Computed values

IrSi (Pnma), P migration by the interstitial mechanism, at rest P takes a site of Si and pushes that atom out, at the highest saddle for diffusion along [010], P next to 5 Ir and 3 Si, host Si displaced off the lattice sites by r²SCAN => Bader charge of P -0.25 e, Bader volume of P 13.1 Å³
a free-standing (-111) film of 6 cation layers cut from monoclinic (P21/c) Hf0.5Zr0.5O2, Hf and Zr in alternate planes, with 2 H2O taken up on each face, doped with 2 Gd for Hf and 1 O vacancy per 44 Å² cell, dopants in the middle layers by one-shot HSE06 on r2SCAN+rVV10 orbitals and geometries (remark: not checked against measurements) => solution energy (taking up bixbyite Gd2O3 and giving off monoclinic HfO2) 0.729 eV per Gd
RuAl (Pm-3m), In migration by the vacancy mechanism, on Al's site, paired with a vacancy of Al, rich limits set by the pure elements or spontaneous vacancies, ignoring other compounds by RPBE on r2SCAN geometries (remark: the same calculation in r2SCAN missed its lab check; a structure wasn't relaxed in its final electronic state; an upper bound; the vacancy wasn't relaxed in its final electronic state; diffusion in real samples may be far faster) => activation energy of diffusion with equilibrium vacancies (Ru-rich) 5.00 eV, activation energy of diffusion with equilibrium vacancies (Al-rich) 6.27 eV
AlSb (space group F-43m) doped with C to 1.1×10²¹ cm⁻³ (6.25% substitution of Al), regular array of uncharged dopant atoms, r2SCAN+rVV10-optimized cell of the undoped host, spin-orbit effects omitted by HSE06 on r2SCAN geometries (remark: not checked against measurements) => computed mean energy of the majority-spin impurity band in the gap (above the valence band edge) 0.83 eV, computed bottom of the majority-spin impurity band in the gap (above the valence band edge) 0.38 eV, computed top of the majority-spin impurity band in the gap (above the valence band edge) 0.93 eV, filling of the majority-spin impurity band in the gap 75 %, share on C of the majority-spin impurity band in the gap 16 %, share on C's neighbors of the majority-spin impurity band in the gap 49 %
hydroxylated monoclinic HfO2(-111), with 2.3 terminal OH and 2.3 bridging OH per nm², reaction O-Ta(NMe2)4* + H2O → O-Ta(NMe2)3(OH)* + HNMe2 (co-reactant's ligand exchange; following O-H* + Ta(NMe2)5 → O-Ta(NMe2)4* + HNMe2; the grafted Ta is bonded to one O and one OH of the surface), 1.31 nm² cell by transition-state theory on r2SCAN+rVV10 (remark: this method missed its lab check on barriers; a barrierless path may exist; the barrier may be largely the molecule's release from another site) => log10 of the rate of crossing the barrier in s⁻¹ (from the gas at 1 Torr, per free site, 200 °C) 0.0, log10 of the rate of crossing the barrier in s⁻¹ (from the gas at 1 Torr, per free site, 300 °C) 0.4, log10 of the rate of crossing the barrier in s⁻¹ (from the gas at 1 Torr, per free site, 400 °C) 0.7, log10 of the rate constant of crossing the barrier in s⁻¹ (from the adsorbed state, 100 °C) -2.9, log10 of the rate constant of crossing the barrier in s⁻¹ (from the adsorbed state, 200 °C) 0.6, log10 of the rate constant of crossing the barrier in s⁻¹ (from the adsorbed state, 300 °C) 2.9
rutile (titanium dioxide), Cr dopant on a Ti site, charge 0, spin 1, about C2 symmetry, nucleus: O with 1 Cr at 1.76 Å and 2 Ti at 2.09 Å, 1.76 Å from the atom with the most spin by HSE06 => isotropic ¹⁷O hyperfine coupling a 9.20 MHz, axial ¹⁷O hyperfine coupling b (A∥ = a + 2b) 10.2 MHz, quadrupole coupling eQVzz/h of ¹⁷O 2.68 MHz, field-gradient asymmetry η 0.51, net spin on the atom (in its Voronoi cell) -0.102 electrons, net s spin on the atom (in its PAW sphere) -0.003 electrons
initially bare Ge(100), with buckled dimers (p(2×2)), then modified (added O: 1.6 per nm²), recoil ejection of GeO from the surface, kick along the outward normal to the group GeO as a whole with ligands that it shared with its neighbours, which has 3 Ge-Ge, 1 Ge-O and 1 O-Ge bonds to the surface and whose Ge lies 0.82 Å below the highest atom, 1.28 nm² cell at 0 K, one trajectory after a recoil of 6.565 eV by r2SCAN molecular dynamics => largest displacement in the slab (as the GeO comes clear) 0.57 Å
W segregated to the coincidence interface between Cu(111) and C-terminated 3C-SiC(-1-1-1), areal solute density 1/0.72 nm⁻², commensurate 13:9 surface cells, θ = 13.9°, ε(SiC) = -1.4%, -1.4% by RPBE (remark: the same calculation in r2SCAN missed its lab check; an idealized interface, with no sites tried inside the SiC; includes a transfer of charge that parted faces wouldn't have) => Rice-Wang change in the work of separation per solute atom (negative if embrittling) (solute on the SiC fracture surface) -0.77 eV